1. bare Al(111), ordered monolayer of the phosphonic acid C4H11O3P (R-PO(OH)2 → RPO3* + H2, R = butyl), 4.15 molecules per nm², 2 per cell: BEEF-vdW on rev-vdW-DF2 geometries (remark: not checked against measurements; a thicker slab binds a little more weakly) grafting energy per molecule from the vapour onto the ungrafted surface (favourable when negative) -3.23 eV
2. a Ge dangling bond (backed by two Ge and one O) near the interface of Al2O3 on Ge(001), 0.9 Å into the Ge from interface 1, the upper (001) face of Ge against Al2O3, total charge 0, reaction: Ge• + HCl → Ge-Cl + H: HISS + transition-state theory with a kT/h prefactor (remark: one path at one site in one model; the released atom ends up bonded, not free; not checked against measurements) log10 of the forward rate constant (s⁻¹) from the ZPE-corrected barrier at 125 °C 10.0, log10 of the forward rate constant (s⁻¹) from the ZPE-corrected barrier at 400 °C 11.4, log10 of the ZPE-corrected reverse rate constant in s⁻¹ at 125 °C -3.7, log10 of the ZPE-corrected reverse rate constant in s⁻¹ at 400 °C 3.3
3. amorphous In-Zn-O with In:Zn = 1:2, O atom (bonded to 4 In; 3.06 Å from the defect) at interstitial H (charge -1; as a hydroxyl; nearest metals In at 2.5 Å, In at 2.6 Å, In at 2.8 Å, In at 2.9 Å and In at 3.3 Å): r2SCAN (remark: not checked against measurements; a learned potential made the glass; metals trap two of the electrons, and in HSE06 such forms are almost never as stable as charge +1; includes a lasting rearrangement of the glass; without the cell's charged background, about 0.2 eV higher per unit of positive charge; with the core hole its sign may differ) initial-state chemical shift of the O 1s binding energy from its mean in the defect-free film 0.25 eV, O 1s binding energy shift without final-state effects, relative to the same atom in the absence of the defect 0.17 eV
4. cleavage of adsorbed SiH₃CH₃ to adsorbed SiH₂CH₃ plus adsorbed H on Ru/Si-terminated CsCl-type RuSi(110) precovered to 3.1 PF₃ per nm², surface cell area 0.97 nm²: harmonic transition-state theory on RPBE//rev-vdW-DF2 (remark: it may split as it lands) log10(k_f/s⁻¹) at 200 °C 10.5, log10(k_f/s⁻¹) at 300 °C 11.0, log10(k_f/s⁻¹) at 400 °C 11.3
5. β-Si3N4(0001) with 6.0 NH2 and 6.0 NH per nm², band of the N-H stretch of weakly hydrogen-bonded NH bonded to two Si (2 modes per cell) at the reacting site before the step N-H* + B2H6 → N-B2H5* + H2, 1.5 nm² cell: r2SCAN+rVV10 (remark: such values missed their lab check in r2SCAN+rVV10; rough for a hydrogen-bonded group) 0→1 transition wavenumber (Morse oscillator estimate) 3222 cm^-1
6. gaseous Cr(C2H4)(CO)5, name: pentacarbonyl(ethylene)chromium: binary-encounter-Bethe (BEB) theory on G0W0 levels//ωB97X-D3(BJ) (remark: not checked against measurements) total electron-impact ionization cross section at 50 eV 22.1 Å², total electron-impact ionization cross section at 70 eV 24.4 Å², total electron-impact ionization cross section at 100 eV 24.8 Å², total electron-impact ionization cross section at 200 eV 21.0 Å², total electron-impact ionization cross section at 500 eV 13.0 Å², total electron-impact ionization cross section at 1000 eV 8.08 Å²
7. c-In₂O₃, Pt_{In} defect, S₆-symmetry In site, charge +2, N↑ − N↓ = 1, free carriers not scattering phonons, 1e20 cm⁻³ defects: r2SCAN + T-matrix and Boltzmann transport (remark: this method missed its lab check on dopants that give free carriers; the defect's scattering is probably a little low; leaves out scattering by the defect's spin or reorientation; sensitive to a small gap between the defect's levels) average phonon-defect scattering rate at 0.5 THz 0.039 ns⁻¹, average phonon-defect scattering rate at 1 THz 0.51 ns⁻¹, average phonon-defect scattering rate at 1.5 THz 2.2 ns⁻¹, average phonon-defect scattering rate at 2 THz 6.8 ns⁻¹, average phonon-defect scattering rate at 3 THz 25 ns⁻¹, average phonon-defect scattering rate at 4 THz 48 ns⁻¹
8. W(110), with half a layer of O in threefold hollows (2×1), surface W atom (bonded to 2 O and 10 W, and to C of the adsorbate; 1.1 Å below the adsorbate-free surface's top heavy atom) beside the adsorbed product of the step AlMe3 → AlMe2* + Me*, coverage 0.88 per nm²: r2SCAN ΔSCF on r2SCAN+rVV10 geometries (remark: its lab check passed, but had no case like this; the product may have lower forms) BE(W 4f7/2) relative to the Fermi edge with single-line experimental calibration 31.86 eV, XPS chemical shift of W 4f7/2 from the substrate component 0.47 eV, initial-state component of the W 4f7/2 binding energy shift with respect to the substrate line 0.56 eV, core-hole screening contribution to the W 4f7/2 BE shift relative to the substrate signal -0.09 eV
9. In-Ga-Zn oxide (amorphous, 1:1:4 metal atomic ratio), In atom (with a share of the trapped electrons; neighbours O at 2.08 and 2.13 Å; nearest metal Zn at 2.86 Å; 3.28 Å from the defect) at interstitial H (charge -1; as a hydroxyl; nearest metals Ga at 2.5 Å, Zn at 2.6 Å, Zn at 2.6 Å, Zn at 2.9 Å and Ga at 2.9 Å): r2SCAN (remark: a learned potential made the glass; it may ionize in a larger cell; metals trap two of the electrons, and in HSE06 such forms are almost never as stable as charge +1) s-electron gain inside the atomic sphere vs. the same atom with no defect 0.28
10. Pd dopant at the coincident-lattice interphase boundary between Ru(0001) and body-centred cubic Ta(110), one impurity atom per 0.76 nm², near-coincidence match of 6:5 surface cells, in-plane rotation 19.5°, misfit accommodated by straining the tantalum 0.2% and -1.8%: PBEsol (remark: the same calculation in r2SCAN missed its lab check; an idealized interface, with no sites tried inside the Ta; the conductor would break within itself first) solute-induced change in the work of separation per solute atom in the Rice-Wang model, solute on the Ta side after fracture (negative = embrittling) -0.97 eV
11. pristine α-Al₂O₃(11̄02), ordered monolayer of the thiol C8H18S (R-SH → RS* + H*, R = octyl, H* on a surface anion), molecules packed at 2.74 per nm², 2 to a cell: rev-vdW-DF2 (remark: not checked against measurements) grafting energy per molecule from the vapour onto the ungrafted surface (favourable when negative) -1.93 eV, energy change per unit area on reaction of the gas with the uncoated surface (negative if energy is released) -5.3 eV/nm²
12. zincblende GaAs (space group F4̄3m, cubic), nearest-neighbor Se_{As}–Vac_{Ga} pair, charge -1, spin 1/2, about Cs symmetry, nucleus: Se with 3 Ga at 2.48 Å, part of the defect, 3.8 Å from the atom with the most spin: HSE06 (remark: probably depends on the cell's size) Voronoi atomic spin population ρ 0.005 electrons, net p-electron spin within the atom's projector augmented-wave sphere 0.003 electrons
13. *(CH₃)₂NNH₂ → *CH₃N(CH₂)NH₂ + *H on CO*-precovered Rh(111), 9.9 CO* nm⁻², surface cell area 1.01 nm²: harmonic transition-state theory on r2SCAN+rVV10//rev-vdW-DF2 (remark: the same calculation in rev-vdW-DF2 missed its lab check on clean surfaces' barriers; the layer rearranges into a higher form than its reference, and a lower one may exist; any barrier to entering the layer is left out; the slab's lower magnetic state isn't used; may be too fast, as any rise to the separated fragments isn't counted) log10(s_r) at 300 °C, with s_r the reactive sticking coefficient without blocking by the layer 0.0
14. freestanding anatase (I41/amd) TiO₂ (101) slab with 6 cation layers, 2×1 supercell, non-passivated, 2 La_Ti and 1 V_O in each 39 Å² cell, dopants placed in the outermost cation layer: r2SCAN+rVV10 (remark: not checked against measurements) mean doping-induced bond-vector change in cation layer 1 from the dopant-side face 1.25 angstrom, mean doping-induced bond-vector change in cation layer 2 from the dopant-side face 0.22 angstrom, mean doping-induced bond-vector change in cation layer 3 from the dopant-side face 0.09 angstrom, mean doping-induced bond-vector change in cation layer 4 from the dopant-side face 0.04 angstrom, mean doping-induced bond-vector change in cation layer 5 from the dopant-side face 0.02 angstrom, mean doping-induced bond-vector change in cation layer 6 from the dopant-side face 0.01 angstrom
15. amorphous InGaZnO₄ surface model (OH coverage = 6.9 nm⁻²), band of the O-H stretch of hydrogen-bonded OH bonded to Ga and In (the higher in wavenumber of 2 such; one mode per cell) at the reacting site after the step O-H* + MoO2Cl2 → O-MoO2Cl* + HCl, cell area 1.2 nm²: PBEsol (remark: not checked against measurements; one small patch, and a learned potential made the glass; the product may have lower forms) infrared intensity I_⊥ (per cell, field perpendicular to the surface plane) 98 km/mol
16. diamond (C), nearest-neighbor Mg_{C}–Hᵢ pair, charge 0, Cs symmetry, atom: the defect's Mg, with 1 H and 10 C as neighbours: r2SCAN (remark: may depend on the cell's size and k-points) Einstein wavenumber ν̃_E in the stiffest direction with the remaining atoms held fixed 694 cm^-1, ν̃_E (intermediate-stiffness axis, all other atoms fixed) 691 cm^-1, ν̃_E (softest axis, all other atoms fixed) 405 cm^-1
17. clean Ta(110), surface Ta atom (bonded to H and 10 Ta, and to 2 Si of the adsorbate; 0.1 Å above the adsorbate-free surface's top heavy atom) beside reacted trisilylamine (split into H3NSi3 (on Ta) and 6 × H (on Ta)), θ = 0.81 nm⁻²: r2SCAN+rVV10 (remark: other products may be lower) d_Ta-H 2.03 angstrom, min. Ta-Ta bond distance 2.72 angstrom, longest Ta–Ta bond 3.56 angstrom, length of the shortest tantalum–silicon bond to the adsorbate 2.61 angstrom, longest Ta–Si bond length to the adsorbate 2.64 angstrom
18. rutile SnO2 (space group P42/mnm), W on Sn's site, charge +1, spin 1/2, about D2h symmetry, nucleus: Sn with 6 O at 2.06 to 2.11 Å, 3.73 Å from the atom with the most spin, mean of 4 alike: DD-PBE0 on HSE06 geometries (remark: sensitive to the k-mesh) Voronoi atomic spin population ρ 0.005 electrons
19. HfO₂ (space group Pca2₁, orthorhombic), nearest-neighbor Sc_{Hf}–Vac_{O} pair, minimum-energy configuration at every charge state: HSE06 (remark: the supercell may bias an open shell's anisotropy; not checked against measurements) hydrostatic strain-induced shift in formation energy for charge state q = 0 at ΔV/V = -1.5% -19 meV, hydrostatic strain-induced shift in formation energy for charge state q = 0 at ΔV/V = +1.5% 11 meV, E_form(ε_biax = -2%) − E_form(ε_biax = 0), (001) plane, q = 0 -131 meV, E_form(ε_biax = +2%) − E_form(ε_biax = 0), (001) plane, q = 0 54 meV, ΔE^f (q = 0, σ ∥ [100], ε = -1%) -27 meV, ΔE^f (q = 0, σ ∥ [100], ε = +1%) 21 meV
20. A-type La₂O₃, nearest-neighbor N_{O}–N_{O} pair, +1 charge state, S = 1/2, on a 6-fold coordinated O site (mean O–La distance 2.73 Å) and a 4-fold one (mean O–La distance 2.39 Å), near-Cs symmetry: DD-PBE0 on HSE06 geometries (remark: this charge is never the stable one) total lanthanum spin population 0.09 electrons, total nitrogen spin population 0.85 electrons, total oxygen spin population 0.06 electrons
21. Hf₀.₅Zr₀.₅O₂:(Ta,N) in the polar Pca2₁ phase, 12.5% cation-site Ta and 6.25% anion-site N, zero pressure, single Hf₁₄Zr₁₄Ta₄O₆₀N₄ SQS realization, uniform (no nucleation or domain walls) switching via Pbcm with through-plane O displacement past the cations: r2SCAN+rVV10 (remark: not checked against measurements) energy barrier for polarization reversal 134.8 meV per formula unit, E_reversed − E_initial (dopants fixed in place) 6.0 meV per formula unit, P_sp (half the switching charge along c) 67.2 μC/cm2
22. hydrogen interstitial defect in amorphous In-W-Zn oxide of metal composition In:W:Zn = 3:1:2, In-bound H in charge state -1, bond length 1.73 Å, min. H···O separation 2.62 Å: r2SCAN (remark: a learned potential made the glass; this method's wavenumbers just missed their lab check) highest harmonic vibrational frequency of H 1757 cm^-1, Q_B(H) -0.34 e
23. cubic BAs, nearest-neighbor Si_{B}–Vac_{B} pair, charge -2, atom: As with 3 B at 2.07 Å, 2.0 Å from the defect: r2SCAN ΔSCF (remark: such values missed their lab check; one k-point can split like atoms by about 0.3 eV) As 3d BE shift vs. pristine crystal -2.16 eV, initial-state contribution to the As 3d core-level shift relative to the perfect crystal -2.13 eV, core-hole screening component of the arsenic 3d XPS chemical shift vs. the defect-free crystal -0.03 eV
24. interstitial H near the orthorhombic Hf₀.₅Zr₀.₅O₂(100)/amorphous SiO₂ interface, 6.2 Å into the orthorhombic Hf0.5Zr0.5O2 from interface 2, bonded to 1 O at charge +1, bonded to 1 Hf + 1 Zr at charge -1, Fermi level at the VBM of orthorhombic Hf0.5Zr0.5O2, against H2 molecules: HISS (remark: one site in one model; not checked against measurements) E_f (q = -1) 5.73 eV